## AsAuRb2S4 (P2_1/m)
r2SCAN+rVV10 results
nearest-neighbour bond length d(As–S): 2.14 Å
nearest-neighbour bond length d(Au–S): 2.30 Å
nearest-neighbour bond length d(Rb–S): 3.30 Å

## NbAu (P4/mmm)
r²SCAN results
Au–Au nearest-neighbor distance: 2.88 Å
Nb–Nb nearest-neighbor distance: 2.88 Å

## C12H18N2O2 (P2_1/c)
r2SCAN+rVV10 results
nearest-neighbour bond length d(C–H): 1.09 Å
nearest-neighbour bond length d(C–O): 1.23 Å
nearest-neighbour bond length d(C–N): 1.34 Å

## MgNi5Ti4 (P4/mmm)
r²SCAN results
nearest-neighbour bond length d(Ti–Ni): 2.47 Å
nearest-neighbour bond length d(Mg–Ni): 2.78 Å

## MgSc5 (Cm)
r²SCAN results
Sc–Sc nearest-neighbor distance: 3.19 Å
nearest-neighbour bond length d(Sc–Mg): 3.22 Å

## Ag2MgPd6 (P4_2/mnm)
r²SCAN results
nearest-neighbour bond length d(Mg–Pd): 2.77 Å
nearest-neighbour bond length d(Pd–Ag): 2.78 Å

## CeLa4P5 (I4/m)
r2SCAN+rVV10 results
nearest-neighbour bond length d(Ce–P): 2.96 Å
nearest-neighbour bond length d(La–P): 3.00 Å

## Mg2PBr (R-3m)
r²SCAN results
nearest-neighbour bond length d(Mg–P): 2.56 Å
nearest-neighbour bond length d(Mg–Br): 3.05 Å

## Br4GdH2Pr (P-6m2)
r2SCAN+rVV10 results
nearest-neighbour bond length d(Gd–H): 2.28 Å
nearest-neighbour bond length d(Pr–H): 2.28 Å
nearest-neighbour bond length d(Gd–Br): 2.96 Å
nearest-neighbour bond length d(Pr–Br): 3.02 Å

## Fe2Sc6Zn (Immm)
r²SCAN results
Fe–Fe nearest-neighbor distance: 2.20 Å
nearest-neighbour bond length d(Sc–Fe): 2.63 Å
nearest-neighbour bond length d(Sc–Zn): 2.84 Å

## PuS3 (P21/m)
r2SCAN+rVV10 results
S–S nearest-neighbor distance: 2.05 Å
nearest-neighbour bond length d(Pu–S): 2.75 Å

## Cl8SrThTl2 (Pmmm)
r2SCAN+rVV10 results
nearest-neighbour bond length d(Th–Cl): 2.77 Å
nearest-neighbour bond length d(Sr–Cl): 2.98 Å
nearest-neighbour bond length d(Tl–Cl): 3.08 Å

## Rb3TeF8 (I-42m)
r²SCAN results
nearest-neighbour bond length d(Te–F): 2.07 Å
nearest-neighbour bond length d(Rb–F): 2.75 Å

## Ca3Mn2N4 (C2/m)
r²SCAN results
nearest-neighbour bond length d(Mn–N): 1.89 Å
nearest-neighbour bond length d(Ca–N): 2.39 Å

## C16H21ClNRu (P-1)
r2SCAN+rVV10 results
nearest-neighbour bond length d(N–H): 1.02 Å
nearest-neighbour bond length d(H–C): 1.08 Å
C–C nearest-neighbor distance: 1.39 Å
nearest-neighbour bond length d(N–Ru): 2.08 Å
nearest-neighbour bond length d(H–Cl): 2.39 Å

## Co2Ni3Se8 (C2/m)
r²SCAN results
nearest-neighbour bond length d(Co–Se): 2.31 Å
nearest-neighbour bond length d(Ni–Se): 2.35 Å

## Ba2BiMgO6 (Fm-3m)
r²SCAN results
nearest-neighbour bond length d(Mg–O): 2.08 Å
nearest-neighbour bond length d(Bi–O): 2.09 Å
nearest-neighbour bond length d(Ba–O): 2.95 Å

## Ir2MnMo (P4/mmm)
r²SCAN results
nearest-neighbour bond length d(Mn–Ir): 2.70 Å
nearest-neighbour bond length d(Mo–Ir): 2.70 Å

## AuBaSb (I4_1md)
r2SCAN+rVV10 results
nearest-neighbour bond length d(Au–Sb): 2.73 Å
nearest-neighbour bond length d(Ba–Au): 3.61 Å

## C2Hf4S (R-3m)
r²SCAN results
nearest-neighbour bond length d(Hf–C): 2.25 Å
nearest-neighbour bond length d(Hf–S): 2.67 Å

## Cs2F6RbY (Fm-3m)
r²SCAN results
nearest-neighbour bond length d(Y–F): 2.16 Å
nearest-neighbour bond length d(Rb–F): 2.66 Å
nearest-neighbour bond length d(Cs–F): 3.42 Å

## Al7Cu2Sr3 (R-3m)
r²SCAN results
nearest-neighbour bond length d(Cu–Al): 2.54 Å
Al–Al nearest-neighbor distance: 2.84 Å
nearest-neighbour bond length d(Sr–Cu): 3.30 Å
nearest-neighbour bond length d(Sr–Al): 3.36 Å

## GaNbTa2 (P4/mmm)
r²SCAN results
nearest-neighbour bond length d(Ta–Ga): 2.82 Å
nearest-neighbour bond length d(Ta–Nb): 2.82 Å

## FH5Li6 (C2/m)
r²SCAN results
nearest-neighbour bond length d(Li–F): 1.99 Å
nearest-neighbour bond length d(Li–H): 2.00 Å